DFT results

Crystal; Symmetry; Case; Functional; Remark; Result
ZnMgO2(11-20) surface; No. 160; 9.7 Å thick film; HSE06@PBE; -; E_vac − E_VBM 7.0 eV
CaBe2As2; P-3m1; (11-20) surface, 11.4 Å film; SCAN; doubtful: it includes the strain energy of another functional's geometry; γ_surf 0.7 J/m^2
AsSbSTe2; No. 12; -; SevenNet-l3i5+D3(BJ) (machine-learned potential); -; "G_Hill 15.74 GPa; modulus of elasticity (Hill average) 41.03 GPa; frequency of the highest optical mode at Γ in the computed cell 275.7 cm^-1; Poisson's ratio (Hill) 0.304"
WTiO5(100) surface; No. 31; 9.4 Å thick film; r2SCAN meta-GGA; -; E_vac − E_CBM 5.3 eV
Ti4Si3Ge; No. 69; -; DFT (PBEsol); -; DOS within ~0.4 eV of EF 0.606 states/eV per atom
zirconium orthogermanate(100) surface; No. 119; 3.8 Å thick film; DFT (PBE); -; E_vac − E_CBM 4.4 eV
Al2Ga3As2Sb3; No. 8; -; DFT (PBEsol); -; "unit-cell parameter a 7.284 angstrom; cell length b 21.04 angstrom; lattice parameter c 4.216 angstrom"
hexagonal molybdenum monophosphide(11-20) surface; -; 8.1 Å thick film; SevenNet-0 (machine-learned potential); -; γ_surf 1.5 J/m^2
Hf3S4Se2; No. 164; neutral Cu interstitial, 36-atom supercell, elemental reference states; DFT-LDA; doubtful: it includes the strain energy of another functional's geometry; energy of formation 0.0 eV
LaCuSbO; P4/nmm; Ge substituting for Sb, 25% Ge; DFT (PBE); -; "unit-cell parameter a 4.234 angstrom; lattice parameter c 8.901 angstrom; average distance from the impurity site to the 4 nearest atoms 2.407 angstrom; relative change in volume per atom -4.391 %"
Ti2CSn MAX phase; -; vanadium at the Ti position, (0001) biaxial strain ε∥ = +1.6% (ordered-cell indexing), 1 of 16 sublattice sites; DFT (PBEsol); -; DOS within ~0.4 eV of EF 0.534 states/eV per atom
SnPtS4; P2/m; Te substituting for S (next to 1 Pt and 2 Sn), 1 in 16; PBE0@PBE; -; "calculated largest energy gap near the Fermi level 1.651 eV; calculated HOMO-LUMO gap 1.651 eV"
Cs12O2Br5Cl3; No. 155; -; SevenNet-0 (machine-learned potential); -; K0 10 GPa
Al5GaAs6; No. 8; Ge at the As position (site 2 of 6), substitution level 1/18; DFT (PBE); -; "unit-cell parameter a 15.07 angstrom; cell length b 4.055 angstrom; lattice parameter c 9.680 angstrom; average distance from the impurity site to the 4 nearest atoms 2.468 angstrom; relative change in volume per atom 0.291 %"
Ti2HfN3; No. 139; neutral Hf-on-Ti antisite defect, supercell size: 30 atoms; DFT (PBE); -; "mean outward displacement of first-shell atoms from the defect site 0.024 angstrom; largest displacement of a host atom 0.043 angstrom"
WSTe; No. 160; 2D sheet, layer count 4; DFT-LDA; -; cleavage energy Ecl 0.6 J/m^2